Compound	Space group	Case	Method	Remark	Result
Ir5MoV4	P4/mmm	(110) surface plane, 3.9 Å film	HSE06 hybrid DFT	doubtful	DOS within ~0.2 eV of E_F 0.760 states/eV per atom
NaCsSb	I4/mmm	(100) surface plane, 8.2 Å film	GGA-PBEsol	-	DOS within ~0.2 eV of E_F 0.727 states/eV per atom
La2Sb	P4/nmm	(101) surface, 4.1 Å film	HSE06 hybrid DFT	-	DOS within ~0.2 eV of E_F 0.773 states/eV per atom
In2RhIr	Fm-3m	(110) surface plane, 4.5 Å film	r²SCAN+SOC	doubtful	DOS within ~0.2 eV of E_F 0.823 states/eV per atom
Co3Hf2Ge	-	(10-10)-oriented film, about 9 Å thick (on the ordered crystal's own axes), with Cu for the outermost Co	r2SCAN meta-GGA	-	DOS within ~0.2 eV of E_F 0.680 states/eV per atom
Cu2V	P6/mmm	(10-10) surface plane, 7.2 Å film	HSE06 hybrid DFT	-	DOS within ~0.2 eV of E_F 0.496 states/eV per atom
In2PdPt2Zr3Mg	Amm2	(010) surface plane, 6.5 Å film	HSE06 hybrid DFT	-	DOS within ~0.2 eV of E_F 0.823 states/eV per atom
VB3	C2/m	-	BLYP	-	DOS within ~0.2 eV of E_F 0.196 states/eV per atom
FeSi2	-	(110)-oriented film, about 8 Å thick, with Cr for the outermost Fe	r2SCAN meta-GGA	-	DOS within ~0.2 eV of E_F 0.606 states/eV per atom; electron spin polarization in an energy window around E_F -5.29 %; largest atomic spin magnetic moment 3.087 Bohr magnetons
PdZrSi	P-62m	(10-10) surface plane, 5.7 Å film	r2SCAN meta-GGA	-	DOS within ~0.2 eV of E_F 0.867 states/eV per atom
Ni2As	Fm-3m	(111) surface plane, 6.2 Å film	r2SCAN meta-GGA	-	DOS within ~0.2 eV of E_F 0.675 states/eV per atom
Ru5V4Zr	P4/mmm	-	HSE06 hybrid DFT	-	DOS within ~0.2 eV of E_F 0.715 states/eV per atom
Zn9Mg2Ca	C2/m	(100) surface plane, 8.5 Å film	optB88-vdW	-	DOS within ~0.2 eV of E_F 0.389 states/eV per atom
SnAu3Sc4	R-3m	-	r2SCAN meta-GGA	-	DOS within ~0.2 eV of E_F 0.544 states/eV per atom
TaNi2P2	P-3m1	-	r2SCAN meta-GGA	-	DOS within ~0.2 eV of E_F 0.515 states/eV per atom
ZnHfMg	-	(100)-oriented film, about 8 Å thick, with Cd for the outermost Mg	r2SCAN meta-GGA	-	DOS within ~0.2 eV of E_F 0.604 states/eV per atom
SnPd2La2	P4/mbm	(100) surface plane, 11.7 Å film	MS0	-	DOS within ~0.2 eV of E_F 0.516 states/eV per atom
CrPdAs	Pnma	(001) surface, 11.3 Å film	GGA-PBEsol	-	DOS within ~0.2 eV of E_F 0.464 states/eV per atom; electron spin polarization in an energy window around E_F 59.94 %
La2NBi	P4/nmm	(100) surface plane, 11.9 Å film	GGA-PBEsol	-	DOS within ~0.2 eV of E_F 0.225 states/eV per atom
ZrZn2Ge2	Cmcm	-	BLYP	-	DOS within ~0.2 eV of E_F 0.304 states/eV per atom
InPtMg	I4mm	-	mBEEF	-	DOS within ~0.2 eV of E_F 0.292 states/eV per atom; ⟨v_F⟩ 8.903 10⁵ m/s
Cu6NiSc2	C2/m	(001) surface plane, 11.2 Å film	HSE06 hybrid DFT	-	DOS within ~0.2 eV of E_F 0.402 states/eV per atom
Cu2PtMn	I4/mmm	(100) surface plane, 7.4 Å film	GGA-PBEsol	-	DOS within ~0.2 eV of E_F 0.512 states/eV per atom; electron spin polarization in an energy window around E_F -35.41 %; largest atomic spin magnetic moment 4.067 Bohr magnetons
InPtRhHf	I-4m2	-	DFT-LDA	-	DOS within ~0.2 eV of E_F 0.412 states/eV per atom; ⟨v_F⟩ 2.555 10⁵ m/s
IrSrBN	P4/nmm	(100) surface plane, 13.1 Å film	GGA-PBEsol	-	DOS within ~0.2 eV of E_F 0.488 states/eV per atom
Pt4BaSi4	-	(100)-oriented film, about 13 Å thick (on the ordered crystal's own axes), with Ir for the outermost Pt	GGA-PBEsol	doubtful	DOS within ~0.2 eV of E_F 0.338 states/eV per atom
RhCu5	P4/mmm	(101) surface, 10.0 Å film	BLYP	-	DOS within ~0.2 eV of E_F 0.610 states/eV per atom
Cu2I3	Cc	(010) surface, 12.3 Å film	GGA-PBEsol	-	DOS within ~0.2 eV of E_F 0.823 states/eV per atom
Au5Zn2Al2	C2/m	(110) surface, 8.2 Å film	TM	-	DOS within ~0.2 eV of E_F 0.340 states/eV per atom
CoLaPO	-	(100)-oriented film, about 10 Å thick, with Y for the outermost La	HSE06 hybrid DFT	doubtful	DOS within ~0.2 eV of E_F 0.185 states/eV per atom
Pt8Ti	-	(100)-oriented film, about 8 Å thick, with Pd for the outermost Pt	DFT-LDA	-	DOS within ~0.2 eV of E_F 1.120 states/eV per atom
B2 USb	-	(110) surface plane, 10.4 Å film	rVV10	-	DOS within ~0.2 eV of E_F 1.678 states/eV per atom; electron spin polarization in an energy window around E_F 81.55 %; largest atomic spin magnetic moment 2.643 Bohr magnetons